When an intermediate of the gas-phase ligand exchange WO2Cl2 + AlI3 → WO2ClI + AlClI2 (singlet, with both the old and the new bonds) is calculated with r²SCAN-D4//ωB97X-D3(BJ) (remark: not checked against measurements), the ΔH_298 with respect to the isolated reactants is -37.8 kJ mol⁻¹.
We ran HSE06 on r²SCAN geometries on a Zn atom (neighbours O at 1.85, 1.96, 2.09 and 2.13 Å; nearest metal Zn at 2.80 Å; 5.38 Å from the defect) at an O vacancy (charge +1; the missing O was bonded to 4 Zn; nearest metals Zn at 1.8 Å, Zn at 1.9 Å, Zn at 2.0 Å, Zn at 2.4 Å and Zn at 3.1 Å) in amorphous gallium-zinc oxide (1:5 Ga:Zn) (remark: not checked against measurements; a learned potential made the glass; the isotropic part lacks core polarization; this form is never the stable one in HSE06) and found that its isotropic value of the ⁶⁷Zn hyperfine A tensor is 10.7 MHz, its ⁶⁷Zn hyperfine tensor eigenvalue closest to zero is 10.0 MHz, its ⁶⁷Zn hyperfine principal value (intermediate in magnitude) is 10.1 MHz and its ⁶⁷Zn hyperfine principal value (largest in magnitude) is 11.9 MHz.
When the reaction Si-H* + SiMe3(NMe2) → Si-SiMe3* + HNMe2 (SiMe3(NMe2) = (dimethylamino)trimethylsilane) on H–Si(110) (every top-layer Si singly H-terminated) (1.25 nm² cell) is calculated with ωB97M-V//r²SCAN+rVV10 with a CCSD(T) cluster correction (remark: r2SCAN+rVV10 missed its lab check on barriers; a higher saddle may lie on the way; the saddle covers only part of the step), the energy of the transition state with respect to the separated reactants is 1.21 eV.
We ran RPBE on molybdenum at the Σ5 (310)[001] symmetric tilt grain boundary in fcc rhodium (one solute atom per 0.91 nm²) (remark: only its sign in r2SCAN was checked against measurements) and found that its free-surface minus interface segregation energy per solute atom (Rice-Wang, negative = embrittling), with the most stable site on either fracture surface is -0.12 eV.
We ran r²SCAN on Al substituting for Cu at the metastable form of the coincidence interface of Al-terminated θ-CuAl2(001) with Ta-terminated WC-type TaN(0001) (one antisite atom per 1.08 nm², matched at 3:15 surface cells, rotated by 15°, TaN strained by 0.1% and -3.7%) (remark: this method missed its lab check; an idealized interface, with no sites tried inside the TaN; the clean interface may be only metastable; the fracture surfaces are metastable; a lower, rearranged form on a fracture surface isn't counted; the host has moments that may be an artifact; the conductor would break within itself first) and found that its ΔW_sep per antisite (Rice–Wang), antisite on the CuAl₂ fracture surface, negative if embrittling is 0.54 eV and its areal change in work of separation, antisite atom on the CuAl₂ fracture surface is 0.08 J m-2.
We ran transition-state theory on optB88-vdW//r²SCAN+rVV10 on the reaction SiMe3(NMe2) → SiMe3* + NMe2* (SiMe3(NMe2) = (dimethylamino)trimethylsilane) on non-crystalline InGaZnO₄ with 6.9 surface OH groups per square nanometer (1.16 nm² cell, gas at 10 Pa) (remark: r2SCAN+rVV10 missed its lab check on sticking probabilities; a lower path may exist; one patch of a glass that a learned potential made; the product can fall back, so it assumes a further step that takes 1 s; the slab has a lower form; with estimated vibrations) and found that its log10(net TOF / s⁻¹) at 150 °C, without competing reactions is -1.5, its log10(net TOF / s⁻¹) at 250 °C, without competing reactions is -2.0, its log10(net TOF / s⁻¹) at 350 °C, without competing reactions is -3.6 and its log10(net TOF / s⁻¹) at 450 °C, without competing reactions is -5.4.
We ran r²SCAN+rVV10 on the reaction SiH3(NiPr2) → SiH3* + NiPr2* (dissociative adsorption) on bare β-Si3N4(0001) (1.50 nm² cell) and found that its highest occupied level of the slab relative to the vacuum level before the reaction is -6.21 eV and its vacuum-referenced LUMO level of the slab prior to the reaction is -3.34 eV.
When monoclinic P21/c ZrO₂ with 9.38% cation-site Mn doping and 4.69% of O sites vacant for charge compensation (stress-free, one quasi-random Zr29Mn3O61 cell) is calculated with r²SCAN+rVV10, the orientationally averaged static dielectric constant, clamped cell is 18.9, the lowest principal static κ at fixed strain is 16.4, the intermediate principal static dielectric constant (strain-clamped) is 19.5 and the largest eigenvalue of the static dielectric tensor at fixed strain is 20.7.
When the reaction Si-N + HF → Si-F + H-N of one molecule with one Si-N bond in hydrogenated amorphous silicon carbonitride (SiCN:H) with 39% H (modelled as Si36N22C28H54) (at one 1.79 Å bond picked for a low product, with the attacked Si bonded to 4 N, and the leaving N to 3 Si at angles of 112° and 127° to the bond, before the molecule comes) is calculated with r²SCAN+rVV10 (remark: the glass is a bond-switching model), the q_Bader(attacked Si) is 3.08 e and the Bader charge of the leaving nitrogen is -2.32 e.
When In replacing Zn at the I2 fault, (0001) plane, in ZnO (zinc(II) oxide) (P6₃mc) (charge +1) is calculated with HSE06 on r²SCAN geometries (remark: not checked against measurements), the dopant segregation energy at the site closest to the fault plane, taken from the side of the polar fault with the lower dopant energy, negative values meaning segregation is favored is 0.109 eV and the dopant segregation energy at the most favorable site near the fault, taken from the side of the polar fault with the lower dopant energy, negative values meaning segregation is favored is -0.010 eV.
When dmbd adsorbed on Ru/Si-terminated CsCl-type RuSi(110) (dmbd: 2,3-dimethylbutadiene) is calculated with optB88-vdW//rev-vdW-DF2 (remark: the same calculation in rev-vdW-DF2 missed its lab check), the surface binding energy of the adsorbate, Eb (negative if bound) is -1.41 eV and the ΔE_form (ref. CH₄(g) and H₂(g)) is 4.33 eV.
When HfCl4 adsorbed on a full inhibitor layer of diethyl sulfide (bound by Et2S → C2H5S* + C2H5*; 2.7 per nm²) on clean (110) surface of tungsten (1.48 nm² cell) is calculated with transition-state theory on r²SCAN+rVV10 (remark: not checked against measurements; with estimated vibrations), the Arrhenius parameter Ea of molecular desorption at 250 °C is 0.40 eV, the log10 A (s⁻¹), molecular desorption, 250 °C is 16.5, the log10 of the molecular desorption rate constant in s⁻¹ at 150 °C is 11.7 and the log10 of the molecular desorption rate constant in s⁻¹ at 250 °C is 12.6.
When SiFCl⁻ formation by electron attachment to gas-phase SiFClI with loss of a neutral iodine atom is calculated with PBE0-D3(BJ)//ωB97X-D3(BJ) (remark: not checked against measurements), the thermochemical threshold at 0 K is 0.62 eV.
When CH₂NH* dissociation to CH₂* + NH* on Mo₃Si(110)-Si is calculated with RPBE//rev-vdW-DF2, the activation barrier relative to the adsorbed reactant is 1.46 eV and the apparent activation barrier, referenced to the gas-phase reactant is 0.53 eV.
When Si–O bond scission in aqueous Si(OSiH₃)₂F-OSiH₃, a molecular model of SiO₂, by H2O with the aid of H₃PO₄ (3 further explicit waters, etchant at 1 mol/L, associative path) is calculated with LC-ωPBE-D3(BJ)/SMD//B3LYP-D4 (remark: this method missed its lab check), the Gibbs free energy barrier at 25 °C (largest rise from the reactants or any preceding minimum) is 61.4 kJ mol⁻¹ and the log10 of the pseudo-first-order Eyring rate constant per bond in s⁻¹ at 25 °C and 1 mol/L etchant is 2.0.
When Ru replacing Sn in rutile stannic oxide (P4₂/mnm) (in its lowest form at each charge) is calculated with HSE06 (remark: the supercell may bias an open shell's anisotropy; not checked against measurements), the lowest eigenvalue of the elastic dipole tensor in charge state 0 (positive for lattice expansion) is -6.2 eV, the second-largest principal component of the elastic dipole tensor for charge state 0 (positive if the defect expands the lattice) is -6.0 eV and the maximum eigenvalue of the elastic dipole tensor Pij for q = 0 (positive = expansive) is -5.0 eV.